First-principles data

At the r2SCAN level, the point defect Cu_{i} in baddeleyite-type HfO2 (charge -1, atom: Hf with 7 O at 2.09 to 2.31 Å and 1 Cu at 2.54 Å, 2.5 Å from the defect) shows a ground-state Bader charge of Hf of 2.46 e and a defect-induced change in the Bader charge on hafnium of -0.20 e.